{"compound": "ordered In0.25Al0.75P", "space_group": "Pmm2", "system": "in the InAl3As4 lattice", "method": "r2SCAN", "calculated minimum direct band gap [eV]": 1.982}
{"compound": "NaRb2AsCl6", "space_group": "Fm-3m", "method": "evGW0@r2SCAN", "calculated minimum direct band gap [eV]": 5.545, "optical transition energy (median) [eV]": 10.95}
{"compound": "Na2CaHfTe4", "space_group": "P2/m", "system": "at 2 GPa", "method": "revM11", "calculated minimum direct band gap [eV]": 5.153}
{"compound": "Al6P5Sb", "space_group": "P3m1", "method": "MS-B86bl", "calculated minimum direct band gap [eV]": 0.758}